At the r2SCAN ΔSCF on r2SCAN+rVV10 geometries level, a Cl atom (bonded to 3 Pt of the surface) of the adsorbed product of the step TiCl4 → TiCl3* + Cl* on bare Pt(111) (coverage 0.94 per nm²) (remark: not checked against measurements; the program warned about the relaxation's electronic state; the product may have lower forms) shows a core-level Cl 2p3/2 binding-energy shift (relative to Cl bonded to Ti in gaseous TiCl4, after adding the adsorbate-free surface's work function) of -1.83 eV, an initial-state part of the Cl 2p3/2 shift (relative to Cl bonded to Ti in gaseous TiCl4, after adding the adsorbate-free surface's work function) of 1.38 eV and a final-state (screening) part of the Cl 2p3/2 shift (relative to Cl bonded to Ti in gaseous TiCl4, after adding the adsorbate-free surface's work function) of -3.21 eV. According to rev-vdW-DF2, the band of the O-H stretch of OH bonded to Si (one mode per cell) at the reacting site before the step Hf-O-H* + HfCl4 → Hf-O-HfCl3* + HCl (earlier: HfCl4 binds at O-H and loses Cl as HCl, then H2O replaces the grafted group's Cl with OH, releasing HCl (three times)) on alpha-cristobalite SiO₂ (101) surface carrying 4.9 × 10¹⁴ single silanols/cm² (computational cell 1.6 nm² in area) (remark: not checked against measurements) has an infrared intensity (per cell, field normal to the surface) of 6.3 km/mol. According to r2SCAN+rVV10, SiF4 adsorbed on bare monoclinic HfO2(001) (coverage 0.95 per nm², intact) (remark: the surface is metastable, as it has a lower form; at best metastable, as a reacted form is lower in r2SCAN+rVV10; a bond of the surface opens) has a deformation energy of the surface of 1.49 eV, a deformation energy of the adsorbate of 4.16 eV, an interaction energy of the deformed adsorbate and surface of -8.27 eV, a nonlocal dispersion term of the adsorption energy of -0.40 eV, a zero-point energy change on adsorption of 0.04 eV and a highest harmonic wavenumber of the adsorbate of 1025 cm-1. At the r2SCAN molecular dynamics level, the recoil ejection of H2S from the surface of zinc-blende ZnS(110), with one H2S for each top Zn, a third of them split into SH and H (single trajectory, recoil energy 0.8605 eV, whole H₂S group kicked along the outward surface normal, 1 S–Zn bond to the surface, group's S atom 0.76 Å below the topmost atom, 1.22 nm² cell, 0 K) shows a kinetic energy of the H2S along the normal (at 24.99 fs) of 0.66 eV, a kinetic energy of the H2S along the normal (at 53.59 fs) of 0.41 eV, a kinetic energy of the H2S along the normal (at 90.99 fs) of 0.25 eV, a kinetic energy of the H2S along the normal (at 137.19 fs) of 0.16 eV and a kinetic energy of the H2S along the normal (at 194.39 fs) of 0.12 eV. At the PBEsol at r2SCAN's lattice level, the Mg_Hf–C_O center in HZO (space group Pc) (polar ortho. phase, Hf and Zr (001) planes stacked alternately, O site of coordination number 3, net charge -1, C1 defect symmetry) shows a bond length C-O (at the defect) of 1.387 Å. At the HSE06 level, Pt replacing one Si atom near the interface of the Si₃N₄/Si(001) stack after H addition (Si side of interface 1, d = 3.9 Å) (remark: one site in one model) shows a net spin moment (charge state -1) of 0.00 μB. At the rev-vdW-DF2 level, an ordered monolayer of the alkyne C12H5F17 (R-C≡CH → RCC* + ½ H2, R = 1H,1H,2H,2H-perfluorodecyl) on unmodified TiN (100) surface (areal density 3.2 nm⁻², 2-molecule supercell) shows a number of gauche bonds in the tails of 0 per cell, a mean number of bonds to the surface of 1 per molecule and a mean bond length from the molecule's C to the surface's Ti of 2.09 Å. At the HSE06 level, a near-interface interstitial O atom in the Al₂SiO₅-on-GaN(0001) stack (0.4 Å into the amorphous Al2SiO5 from interface 2, the N face, (000-1), of GaN against Al2SiO5, bonded to 1 H + 1 N at charge 0, bonded to 2 Al at charge -2) (remark: one site in one model; includes a wider rearrangement of the stack; the defect moves or rebonds away from this site; this method missed its lab check) shows a transition level above valence band of GaN (0/-2) of 0.68 eV, a transition level below conduction band of GaN (0/-2) of 2.53 eV, a transition level above valence band of amorphous Al2SiO5 (0/-2) of 1.62 eV and a transition level below conduction band of amorphous Al2SiO5 (0/-2) of 4.10 eV. According to LAK on r2SCAN geometries, a Zn atom (bonded to 4 O; 2.51 Å from the defect) at interstitial H (charge +1; as a hydroxyl; nearest metals Zn at 2.5 Å, In at 2.5 Å, In at 2.8 Å, In at 2.9 Å and Ga at 2.9 Å) in non-crystalline In–Ga–Zn oxide with [In]:[Ga]:[Zn] = 3:1:2 (remark: such values missed their lab check; a learned potential made the glass) has a quadrupole coupling C_Q of ⁶⁷Zn of 31.9 MHz. According to r2SCAN molecular dynamics, the recoil ejection of Cl from the surface of initially bare cubic TaN(100), then modified (added Cl: 10.4 per nm²) (0.77 nm² slab at 0 K, outermost Cl launched along the outward normal, 1 bond to substrate Ta) (remark: not checked against measurements; may be off, as the trajectory didn't conserve energy well; the fragment may still share charge with the slab where its flight was stopped; r2SCAN probably overstates the slab's magnetism) has a threshold recoil energy of 5.11 eV and a ratio of the threshold recoil energy to the frozen-atom removal energy of 1.07. According to binary-encounter-Bethe (BEB) theory on Hartree-Fock orbitals with an ωB97M-V threshold, gaseous Ge(OAc)2 (name: bis(acetato)germanium) (remark: this method missed its lab check) has a peak total electron-impact ionization cross section of 16.2 Å². At the HSE06 level, interstitial hydrogen near the interfaces of SiO₂ with the two polar faces of Al₀.₂₅Ga₀.₇₅N (2.4 Å into the amorphous SiO2 from interface 1, the metal face, (0001), of Al0.25Ga0.75N against SiO2, bonded to 1 O at charge +1, bonded to 1 Al + 1 Si at charge -1) (remark: one site in one model) shows a net spin moment (charge state +1) of 0.00 μB, a length of the H atom's shortest bond, to O (charge state +1) of 0.966 Å and an intrinsic atomic orbital (IAO) charge of the H atom (charge state +1) of 0.43 e. At the r2SCAN+rVV10 level, Hf adatom on free-standing O-doped 1H-MoTe₂ monolayer (one upper-face Te replaced by O) (adsorbed from above, 63-atom sheet supercell) shows a highest filled level relative to the vacuum (on the atom's side) of -4.92 eV and a lowest empty level relative to the vacuum (on the atom's side) of -4.01 eV. According to optB88-vdW on rev-vdW-DF2 geometries, an ordered monolayer of the phosphonic acid C4H11O3P (R-PO(OH)2 → RPO3H* + H*, R = butyl, H* on a surface anion) on bare m-ZrO₂(001) surface (areal density 3.73 nm⁻², 1-molecule supercell) (remark: this kind of calculation missed its lab check; such changes were mostly too negative; the surface may rebuild to a lower form) has a change in work function on coating (the step in the vacuum level, with no band bending) of -1.27 eV. At the r2SCAN+rVV10 level, the reaction O-H* + O-TaCl4* → (O)2TaCl3* + HCl (later ligand exchange; following O-H* + TaCl5 → O-TaCl4* + HCl; the grafted Ta is bonded to one O of the surface; one surface proton has also moved) on OH-terminated amorphous Ta₂O₅ (4.7 OH/nm²) (slab model with a 1.27 nm² lateral cell) (remark: may be largely strain; one patch of a glass that a learned potential made) shows a length of the new Ta-O bond in the product of 1.94 Å. At the r2SCAN on HSE06 geometries level, a Zn_Ti center in anatase titanium dioxide (charge -1, spin 1/2, about C2v symmetry, nucleus: O with 3 Ti at 1.92 to 1.99 Å, 2.7 Å from the atom with the most spin, mean of 4 alike) (remark: this charge is never the stable one; in a test radical the isotropic part was over 25% off the all-electron value) shows an isotropic ¹⁷O hyperfine coupling a of -11.5 MHz and an axial ¹⁷O hyperfine coupling b (A∥ = a + 2b) of -7.88 MHz. At the ωB97M-V//ωB97X-D3(BJ) level, the gas-phase oxidative-addition pathway from IrCl(CO)₃ + CH₃CH₂I to Ir(C₂H₅)ClI(CO)₃ shows a Eckart tunneling factor at the highest transition state (100 °C) of 1.2, a Eckart tunneling factor at the highest transition state (200 °C) of 1.1, a Eckart tunneling factor at the highest transition state (300 °C) of 1.1 and a Eckart tunneling factor at the highest transition state (400 °C) of 1. At the r2SCAN+rVV10 on r2SCAN geometries level, interstitial La in borosilicate glass at 4 B : 15 Si (EF halfway between the valence and conduction band edges) (remark: not checked against measurements; the glass is a bond-switching model) shows a most stable charge state of 1 e. At the RPBE//rev-vdW-DF2 level, the reaction C2H6* → 2 CH3* on Al/Ru-terminated RuAl(110) (remark: only an estimate, as no saddle converged) shows an energy of the transition state relative to the gas-phase reactant of 2.77 eV. At the ωB97M-V//ωB97X-D3(BJ) level, the gas-phase dissociation S(NEtMe)2⁻ (in loosely held pieces) → S(NEtMe)⁻ + NEtMe (remark: not checked against measurements; the ion is at best metastable) shows a dissociation energy at 0 K of 0.40 eV. According to r2SCAN+rVV10, β-Si₃N₄(0001) with 6.0 OH and 6.0 NH per nm², after replacing 2.0 OH per nm² by Br (periodic surface cell, 1.50 nm² in area) (remark: the starting surface has a lower form) has a number of broken back bonds in the cell of 0. According to HSE06, F on O's site next to O on N's site in Si2N2O (space group Cmc21) (charge +1, spin 1/2, about C1 symmetry, nucleus: O with 2 Si at 1.60 to 1.63 Å, 3.78 Å from the atom with the most spin) (remark: this charge is never the stable one) has an isotropic ¹⁷O hyperfine coupling a of -5.46 MHz, an axial ¹⁷O hyperfine coupling b (A∥ = a + 2b) of -0.51 MHz, a quadrupole coupling eQVzz/h of ¹⁷O of -5.19 MHz, a field-gradient asymmetry η of 0.09, a net spin on the atom (in its Voronoi cell) of 0.003 electrons and a net s spin on the atom (in its PAW sphere) of 0.001 electrons. At the DD-PBE0 on HSE06 geometries level, a Ni_Al center in wurtzite aluminum nitride (charge 0, spin 3/2, about C3v symmetry, nucleus: Al with 4 N at 1.88 to 1.90 Å, 3.08 Å from the atom with the most spin, mean of 3 alike) (remark: the isotropic part lacks core polarization) shows an isotropic ²⁷Al hyperfine coupling a of -0.19 MHz and an axial ²⁷Al hyperfine coupling b (A∥ = a + 2b) of 0.61 MHz. According to r²SCAN, the Siᵢ–Sb_Si center in diamond cubic silicon (space group Fd-3m) (total magnetic moment 0 μB for q = +1 and 1 μB for q = 0, metastable configuration at q = +1) (remark: it has rearranged away from the named sites; one charge would lose its carrier to a band; such energies were too low in their lab check) has a vertical emission energy if radiative (electron capture at charge +1) of 0.77 eV. According to r2SCAN+rVV10, a 4-atom bismuth cluster supported on monolayer SnS₂ in the 1T phase (most favorable stacked or standing-up configuration) has a shortest Bi-Bi distance within the cluster of 2.97 Å, a shortest distance to a surface S atom of 3.72 Å, a net Bader charge on the cluster of 0.23 e, a net Hirshfeld spin moment on the cluster of 0.0 μB and an adhesion energy against the free cluster frozen in this shape (positive if bound) of 0.61 eV. At the RPBE//r2SCAN+rVV10 level, the ligand transfer F* + Si(CH3)3(NMe2) → NMe2* + SiF(CH3)3, which hands NMe2 to a top Ga atom (originally bonded to 3 F and 2 O) on surface-fluorinated β-Ga₂O₃(010), 11.6 F nm⁻² (periodic surface cell, 1.37 nm² in area) (remark: not checked against measurements; the surface is metastable, as it has a lower form) shows an adsorption energy before reaction (negative if bound) of -0.05 eV, a reaction energy (from the separated reactants to the separated products) of -1.12 eV and a reaction energy (from the separated reactants to the adsorbed products, before desorption) of 0.39 eV. According to LDA, polar orthorhombic (Pca21) Hf0.5Zr0.5O2 with Ga on 3.12% of the cation sites and P on 3.12% of the cation sites (stress-free, one quasi-random Hf15Zr15GaPO64 cell) (remark: not checked against measurements) has a mean optical permittivity of 5.24. At the PBEsol on HSE06 geometries level, the V_N–Mn_Ga center in wurtzite gallium nitride (space group P6₃mc) (charge -1, spin 2, about C1 symmetry, nucleus: N with 4 Ga at 1.92 to 1.97 Å, 3.59 Å from the atom with the most spin, mean of 2 alike) (remark: may be spin-contaminated) shows an isotropic ¹⁴N hyperfine coupling a of -3.40 MHz, an axial ¹⁴N hyperfine coupling b (A∥ = a + 2b) of -0.16 MHz, a quadrupole coupling eQVzz/h of ¹⁴N of -0.20 MHz and a net spin on the atom (in its Voronoi cell) of -0.021 electrons. At the r2SCAN with semicore states level, an In atom (bonded to 5 O at 2.05 to 2.24 Å) in non-crystalline In–Ga–Zn oxide with [In]:[Ga]:[Zn] = 10:1:1 (defect-free, melt-quenched sample 6) (remark: such values missed their lab check, which had only other elements; a learned potential made the glass) shows a quadrupole coupling C_Q of ¹¹⁵In of -145 MHz. According to r2SCAN+rVV10, initially bare rutile SnO2(110), after replacing 3.1 O per nm² by S (periodic surface cell, 1.29 nm² in area) (remark: sensitive to the slab's thickness) has a shift of the vacuum level from the unmodified surface (against the potential deep in the slab) of -0.24 eV. According to r2SCAN ΔSCF on HSE06 geometries, a Si atom (bonded to 1 F at 1.61 Å, 2 O at 1.63 Å and 1 Si at 2.32 Å; bonded to the added F; 1.3 Å into the amorphous SiO2 from the interface) at a Si dangling bond (backed by two O and one Si) with added F (charge 0; 1.6 Å into the amorphous SiO2 from the interface) in a stack of (111)Si/SiO₂ structure (remark: atoms' shifts narrowly missed their lab check; one small model of the interface; the frozen core made Si's shifts 12% too large in test molecules; includes this model's interface dipole) has a core-level Si 2p binding-energy shift (relative to the mean line inside the Si without the defect) of 3.15 eV. At the r²SCAN level, the O_S–O_S center in 2H-molybdenum disulfide (2H polytype, at the measured lattice, charge 0, D3h symmetry, atom: one of the defect's two O, with 3 Mo and 1 O as neighbours) shows an on-site force constant (stiffest axis, with all other atoms held) of 19.4 eV/Å², an on-site force constant (middle axis, with all other atoms held) of 12.1 eV/Å² and an on-site force constant (softest axis, with all other atoms held) of 11.9 eV/Å².